Computed values

When the MnP-type NiSi(010) / CsCl-type RhAl(110) junction (listed from the bottom up, matched at 4:9 surface cells, strained by up to 2.1%, each crystal's close-packed rows turned from the last one's by 9°) is calculated with LAK + Landauer transport (remark: the same calculation in r2SCAN missed its lab check on sharp joins of pure metals; an idealized interface), the specific resistance is 2.64 fΩ m², the mean electron reflection probability (incident from the lower NiSi) is 62.2 %, the mean electron reflection probability (incident from the upper RhAl) is 46.5 % and the Landauer conductance per area is 0.2061 ×10¹⁵ S/m².

We ran harmonic transition-state theory on RPBE//rev-vdW-DF2 on acac* + O* → CH3C(O)CHC(CH2)O* + OH* on the Ru(0001) surface (acac: acetylacetonate) and found that its log10 of the forward rate constant in s⁻¹ (200 °C, per site at unit coverages) is 0.6, its log10 of the forward rate constant in s⁻¹ (300 °C, per site at unit coverages) is 2.8, its log10 of the forward rate constant in s⁻¹ (400 °C, per site at unit coverages) is 4.4 and its log10 of the backward rate constant in s⁻¹ (300 °C, per site at unit coverages) is 4.3.

We ran r²SCAN on layered hexagonal (held flat) GaN with B on 25% of the cation sites (stress-free, one quasi-random Ga36B12N48 cell) (remark: not checked against measurements) and found that its lattice constant a is 3.056 Å and its lattice constant c is 5.336 Å.

We ran HSE06 ΔSCF on r2SCAN+rVV10 geometries on a Cl atom (bonded to Hf; one of 4 alike) of intact adsorbed HfCl4 on H-terminated Si(100)-(2×1) (one H per dimer atom) (coverage 0.85 per nm²) (remark: its lab check passed, but had no case like this) and found that its core-level Cl 2p3/2 binding energy (from the vacuum level of the adsorbate-free surface, calibrated to one measured line) is 204.39 eV.